DFT results

Ce-substituted perovskite BaTiO₃ (1 Ce on Ti sites per 8 formula units), relaxed to zero stress, R3m symmetry, referred to the pseudocubic cell with a ≤ b ≤ c by LDA (remark: not checked against measurements; the cell is polar, so this may be a frozen ferroelectric's response; includes local shifts around the defects) → ionic polarisation (point-charge model, formal valences) 24.1 μC/cm²
BaTiO₃ (perovskite, 8 f.u. cell, 4 Bi in place of Ba, 4 Sc in place of Ti), disorder modeled by one SQS, zero external stress, Cc space group, a ≤ b ≤ c in pseudocubic notation by LDA (remark: not checked against measurements; the cell is polar, so this may be a frozen ferroelectric's response; includes local shifts around the defects) → ionic polarisation (point-charge model, formal valences) 50.9 μC/cm²
BaTiO₃ (perovskite, 8 f.u. cell, 2 Ca in place of Ba, 2 Zr in place of Ti), a single stress-free quasirandom cell with Cm symmetry, pseudocubic lattice constants a ≤ b ≤ c by r2SCAN+rVV10 (remark: not checked against measurements; the cell is polar, so this may be a frozen ferroelectric's response; its symmetry isn't settled; includes local shifts around the defects) → ionic polarisation (point-charge model, formal valences) 30.7 μC/cm²
Ba-substituted perovskite SrTiO₃ (4 Ba on Sr sites per 8 formula units), one quasi-random cell, (111) film clamped to the lattice of SrRuO3, space group Cc, pseudocubic axes a ≤ b ≤ c by PBEsol (remark: not checked against measurements; for one orientation of the dopants; the cell is polar, so this may be a frozen ferroelectric's response; omits the quantum motion that keeps real SrTiO3 non-polar; includes local shifts around the defects) → ionic polarisation (point-charge model, formal valences) 16.5 μC/cm²